r²SCAN run on NdRhSi2 (Cmcm) finished: imaginary dielectric function ε2 (interband only) at 0.5 eV = 45, imaginary dielectric function ε2 (interband only) at 0.75 eV = 29, imaginary dielectric function ε2 (interband only) at 1 eV = 24, imaginary dielectric function ε2 (interband only) at 1.25 eV = 17, imaginary dielectric function ε2 (interband only) at 1.5 eV = 12, imaginary dielectric function ε2 (interband only) at 2 eV = 13
r²SCAN run on La4Ni3Sn (Pmm2) finished: imaginary dielectric function ε2 (interband only) at 0.5 eV = 59, imaginary dielectric function ε2 (interband only) at 0.75 eV = 46, imaginary dielectric function ε2 (interband only) at 1 eV = 31, imaginary dielectric function ε2 (interband only) at 1.25 eV = 24, imaginary dielectric function ε2 (interband only) at 1.5 eV = 23, imaginary dielectric function ε2 (interband only) at 2 eV = 20
r²SCAN run on Ag2AuF (P4/mmm) finished: imaginary dielectric function ε2 (interband only) at 3 eV = 6.1, imaginary dielectric function ε2 (interband only) at 5 eV = 4.4
r²SCAN run on Ca2Pd5InGe2 (P4/mbm) finished: imaginary dielectric function ε2 (interband only) at 3 eV = 7.5, imaginary dielectric function ε2 (interband only) at 5 eV = 6.3
r²SCAN run on La2Ag2In (Cmmm) finished: imaginary dielectric function ε2 (interband only) at 0.5 eV = 81, imaginary dielectric function ε2 (interband only) at 0.75 eV = 60, imaginary dielectric function ε2 (interband only) at 1 eV = 33, imaginary dielectric function ε2 (interband only) at 1.25 eV = 19, imaginary dielectric function ε2 (interband only) at 1.5 eV = 17, imaginary dielectric function ε2 (interband only) at 2 eV = 17
r²SCAN run on Co8Si (I4/mmm) finished: imaginary dielectric function ε2 (interband only) at 3 eV = 13, imaginary dielectric function ε2 (interband only) at 5 eV = 5.5
r2SCAN+rVV10 run on LaCuI (P-3m1) finished: imaginary dielectric function ε2 (interband only) at 0.5 eV = 12, imaginary dielectric function ε2 (interband only) at 0.75 eV = 17, imaginary dielectric function ε2 (interband only) at 1 eV = 18, imaginary dielectric function ε2 (interband only) at 1.25 eV = 11, imaginary dielectric function ε2 (interband only) at 1.5 eV = 10, imaginary dielectric function ε2 (interband only) at 2 eV = 3.2
r²SCAN run on SrNiPtSi2 (I-4m2) finished: imaginary dielectric function ε2 (interband only) at 3 eV = 11, imaginary dielectric function ε2 (interband only) at 5 eV = 6.0